* aminated (001) face of monoclinic-phase HfO₂ carrying 3.8 bridge-bonded NH₂ and 3.8 bridge-bonded OH per square nanometer, after adsorbing 5.7 molecules of HCl per square nanometer, reaction HCl(g) → HCl(surface, split or whole), 1.05 nm² cell: HSE06//r2SCAN+rVV10 (remark: not checked against measurements; a rebuilt layer, which a real surface needn't reach; the starting surface has a lower form) mean energy change of the reaction on going from zero to this coverage -1.19 eV, average reaction energy from 3.8 per nm² to this coverage -0.52 eV
* the gas-phase reaction Sc(OEt)3 + NH3 → Sc(NH2)(OEt)2 + EtOH: PBE0-D3(BJ) (remark: not checked against measurements; the saddle lies below the separated products; the reactants first form a complex; the barrier from the reactants' complex may be much higher) ΔH‡ (298 K), one step, relative to separated reactants -32.6 kJ mol⁻¹, single-step activation entropy from isolated reactants at T = 298 K, p = 1 bar -170 J/(mol K)
* Ta(NMe2)5 adsorbed on fluorinated α-Al2O3(0001), with 15.3 bridging F per nm², coverage 0.73 per nm², intact: rev-vdW-DF2//r2SCAN+rVV10 (remark: not checked against measurements) E_slab+ads − E_slab − E_ads,free -0.54 eV
* Na-Al co-doped wurtzite ZnO with 8.33% Na and 8.33% Al on the cation sites, stress-free, one quasi-random Zn40Na4Al4O48 cell: DFT-LDA (remark: not checked against measurements) √(C_33^D/ρ) 6.37 km/s
* (001)-oriented SrIrO₃/P4mm-PbTiO₃/SrIrO₃ heterostructure with IrO₂-terminated electrodes under short-circuit boundary conditions, 17 cation planes thick, ending in PbO, cubic perovskite SrIrO3 strained to fit the film, abrupt single-domain model: PBEsol with a finer k-mesh on r2SCAN+rVV10 geometries (remark: the same calculation in HSE06 missed its lab check; a band edge is near the Fermi level in r2SCAN+rVV10, so carriers may spill into the film) electron Schottky barrier height with polarization pointing away from the interface 0.94 eV, conduction-band offset from the electrode Fermi level (P toward the interface) -0.04 eV, E_F − E_V at the interface that the polarisation points away from 0.71 eV, p-type Schottky barrier with polarisation pointing towards the interface 1.69 eV
* B1 magnesium oxide, point defect Sn_Mg, charge 0, atom: O with 5 Mg at 1.97 to 2.15 Å and 1 Sn at 2.31 Å, 2.3 Å from the defect: r2SCAN meta-GGA net Bader charge on O in the ground state -1.61 e, O Bader charge variation ΔQ with respect to the perfect lattice 0.06 e
* c-silicon, point defect Zrᵢ, charge +2, spin 1, about C3v symmetry, nucleus: Si with 4 Si at 2.35 to 2.53 Å and 1 Zr at 2.79 Å, 2.79 Å from the atom with the most spin, mean of 3 alike: DD-PBE0 on HSE06 geometries (remark: the isotropic part lacks core polarization) Fermi-contact hyperfine coupling a for silicon-29 2.90 MHz, b(²⁹Si) (A∥ = a + 2b) -2.19 MHz
* gas-phase H₂ activation by Ir(acac)(cod) leading to the oxidative addition product IrH₂(acac)(cod), acac: acetylacetonate, cod: 1,5-cyclooctadiene: ωB97X-D3(BJ) atomic charge of Ir in the first reactant from Hirshfeld population analysis 0.20 e, length of the reacting H–H bond in the second reactant 0.76 Å, Mayer bond order (MBO) of the second reactant's reacting H–H bond 1.00
* Zn_Ge in free-standing puckered monolayer GeSe: HSE06 hybrid DFT (remark: such sites, shapes and spins missed their lab check) net spin magnetic moment (q = +2) 0.0 Bohr magnetons, Zn–Se bond length to the nearest neighbor (q = +2) 2.42 Å, atomic charge of Zn by Bader partitioning, total charge +2 0.83 e, net spin magnetic moment (q = 0) 0.0 Bohr magnetons, Zn–Se bond length to the nearest neighbor (q = 0) 2.38 Å, atomic charge of Zn by Bader partitioning, total charge 0 0.80 e
* gaseous CoCp(N2), name: (cyclopentadienyl)(dinitrogen)cobalt: ωB97X-D3(BJ) Co partial atomic charge (Hirshfeld) 0.15 e, q_Hirshfeld(Cp) -0.18 e, Hirshfeld charge on the dinitrogen ligand 0.02 e, Hirshfeld spin population on the Co atom 1.87, Hirshfeld spin population on the Cp ligand 0.13, Hirshfeld spin population on the dinitrogen ligand 0.00
* amorphous In-Ga-Zn-O (In:Ga:Zn = 10:1:1), O atom (bonded to 3 In and 1 Ga; 3.21 Å from the defect) at interstitial H (charge -1; as H on metal; nearest metals In at 1.8 Å, In at 1.9 Å, Ga at 3.1 Å, Ga at 3.3 Å and In at 3.3 Å): HSE06 on r2SCAN geometries (remark: such values missed their lab check; a learned potential made the glass; usually not the lowest form at this charge; includes a lasting rearrangement of the glass; the sign means little, as η is near 1) ¹⁷O NMR quadrupolar coupling parameter C_Q -2.58 MHz
* *CH₃CNCH₃ → *CH₃CNCH₂ + *H on the Al/Rh-terminated RhAl(110) facet: rev-vdW-DF2 d(C–H) at the transition state for the bond being cleaved 1.60 Å, rigid-slab imaginary frequency at the first-order saddle point, given as a positive number 836 cm^-1, Bader charge on the adsorbate in the transition state (net) -1.15 e, ZPE(TS) − ZPE(reactant state) -0.15 eV
* hydrogen-passivated (2×1) reconstruction of the silicon (001) surface, outside the reaction site, reaction SnH3* + H* → SnH2* + H2(g) (elimination from an adsorbed fragment; the group's H leaves with the other site's H) at neighbouring atoms of two dimers in one row (Ge-SnH3 and Ge-H), 2.36 nm² cell: rev-vdW-DF2//r2SCAN+rVV10 (remark: not checked against measurements; a spin crossing wasn't calculated; its electronic state is in doubt) barrier height 1.50 eV, overall energy barrier including desorption (largest rise from any state to a later one) 1.61 eV
* hexagonal La2O3 (space group P-3m1), vacancy of O, on the O site with 4 La neighbours at a mean 2.39 Å, net spin 1 μB at charge -1 and 2 μB at charge -2, in a metastable form at charge -1: HISS (remark: one charge is never the lowest (negative U); the spin is unsure; such barriers missed their lab check, and real ones can be far lower) classical thermal barrier for electron capture from the 1D configuration-coordinate model, starting charge state -1 0.04 eV, nonradiative electron capture barrier in the Marcus approximation, charge state -1 before capture 0.04 eV
* amorphous ZrO₂ capacitor with TiN(001) electrodes, Ti atom (bonded to 6 N at 2.09 to 2.13 Å; 4.2 Å into the electrode from the electrode's outer plane) in a stack: PBEsol ΔSCF on r2SCAN geometries (remark: atoms' shifts narrowly missed their lab check; one small model of the interface; the stack has a lower, rebuilt form) titanium 2p3/2 photoelectron binding energy E_b below the Fermi level, calibrated to one experimental reference line 455.58 eV, Ti 2p chemical shift from the mean binding energy in the electrode interior 0.00 eV, initial-state Ti 2p CLS (vs. electrode interior average) 0.00 eV, final-state (screening) contribution to the Ti 2p binding-energy shift, referenced to the electrode-interior average 0.00 eV
* zinc blende Ga0.75Sc0.25N with In on 4.17% of the cation sites, stress-free, one quasi-random Ga34Sc12In2N48 cell: DFT-LDA (remark: not checked against measurements) ΔE vs. wurtzite (B4) 48.5 meV per formula unit
* MoOCl₄ adsorbed at the bare (010) face of α-MoO₃, coverage 0.77 per nm², intact: HSE06-D3//r2SCAN+rVV10 (remark: not checked against measurements) E_slab+ads − E_slab − E_ads,free -0.84 eV
* amorphous In-Zn oxide (In:Zn = 1:1), O atom (neighbours Zn at 1.96 Å (which has 4 O), In at 2.08 Å (6 O), In at 2.17 Å (5 O), Zn at 2.31 Å (5 O); 2.68 Å from the defect) at an O vacancy (charge 0; the missing O was bonded to 2 In and 1 Zn; nearest metals In at 1.7 Å, Zn at 1.7 Å, In at 1.8 Å, Zn at 3.4 Å and Zn at 3.5 Å): r2SCAN with half a core hole (remark: such values missed their lab check; a learned potential made the glass) defect-induced shift of the same atom's O K-edge onset -0.42 eV, defect-induced shift of the same atom's O K-edge absorption centroid -0.14 eV
* bare Pt(111), one impact of a neutral 6.8 eV Xe atom, incident at 30° from the normal, on a line that passes 0.68 Å from Pt at the top and 1.95 Å from Pt at the top, slab at 0 K, depths below the host's highest atom, negative above it: r2SCAN molecular dynamics (remark: one trajectory, not a mean) projectile nearest-neighbour distance after 1.3 fs 4.44 Å, projectile nearest-neighbour distance after 24 fs 3.93 Å, projectile nearest-neighbour distance after 44.4 fs 3.38 Å, projectile nearest-neighbour distance after 65 fs 2.75 Å, projectile nearest-neighbour distance after 87.3 fs 2.18 Å, projectile nearest-neighbour distance after 98 fs 2.08 Å
* elementary step C₂H₆* → 2CH₃* on NiAl(110) (Al/Ni-terminated): harmonic transition-state theory on rev-vdW-DF2 (remark: this method missed its lab check on barriers; the surface itself rearranges) log10 of the rate constant of the forward reaction in s⁻¹ at 200 °C -18.0, log10 of the rate constant of the forward reaction in s⁻¹ at 300 °C -12.9, log10 of the rate constant of the forward reaction in s⁻¹ at 400 °C -9.3, base-10 logarithm of the per-site reverse rate constant in s⁻¹ at 300 °C and unit coverages -3.1, log10 of the probability of reaction per surface impingement from the gas at 300 °C -25.2
* the L12 Al3Sc(111) / about 10 Å of melt-quenched TiN / L12 Al3Sc(111) junction, the lowest in energy of 3 small samples, listed from the bottom up, close-packed rows parallel, the two leads twinned: DFT (PBEsol) (remark: the same calculation in r2SCAN missed its lab check; a learned potential made the glass; the film has reacted with the leads; the parted faces rebuild) relaxed separation work at the cut weakest under rigid separation 2.43 J m⁻²
* amorphous In-Ga-Zn-O (In:Ga:Zn = 2:1:1), O atom (bonded to 2 In and 1 Zn; 3.16 Å from the defect) at an O vacancy (charge 0; the missing O was bonded to 4 In; nearest metals In at 1.7 Å, In at 1.9 Å, In at 2.4 Å, In at 2.7 Å and In at 3.6 Å): LAK on r2SCAN geometries (remark: such values missed their lab check; a learned potential made the glass) ¹⁷O NMR quadrupolar coupling parameter C_Q 4.70 MHz
* adsorbate-free Rh(111), Si atom (in ISi; bonded to I, and to 3 Rh of the surface) of reacted SiI4 (split into ISi (on Rh) and 3 × I (on Rh)), coverage 1.01 per nm²: r2SCAN+rVV10 (remark: other products may be lower) internuclear distance of the silicon-iodine bond 2.45 Å, silicon–rhodium bond distance to the surface 2.27 Å, z − z(top heavy atom of the adsorbate-free surface) 1.7 Å
* bare Cu(111), reaction HfCp(NMe2)3 → C11H22HfN3* + H* (by C-H scission; HfCp(NMe2)3 = (cyclopentadienyl)tris(dimethylamido)hafnium) at a full inhibitor layer of methanesulfonic acid (bound by MeSO3H → CH3SO3* + ½ H2; 5.4 per nm²), 1.48 nm² cell, gas at 10 Pa: transition-state theory on rev-vdW-DF2//r2SCAN+rVV10 (remark: not checked against measurements; a spectator ligand has slipped on or left its metal; an unconfirmed saddle; assumes that the H is carried off; the inhibitors move aside, over an unknown barrier; the reference layer relaxed to a lower form; with estimated vibrations) log10 of the site-normalized net reaction rate in s⁻¹ at 150 °C, with competing channels neglected -17.8, log10 of the site-normalized net reaction rate in s⁻¹ at 250 °C, with competing channels neglected -14.9, log10 of the site-normalized net reaction rate in s⁻¹ at 350 °C, with competing channels neglected -12.9